r²SCAN+rVV10 gives monoclinic (P21/c) Hf0.5Zr0.5O2 with Gd on 12.5% of the cation sites and F on 6.25% of the anion sites (stress-free, one quasi-random Hf14Zr14Gd4O60F4 cell) an effective coordination number of Gd of 6.8, an average first-shell bond length of Gd of 2.281 Å, an effective coordination number of Hf of 6.7, an average first-shell bond length of Hf of 2.131 Å, an effective coordination number of Zr of 6.6 and an average first-shell bond length of Zr of 2.141 Å.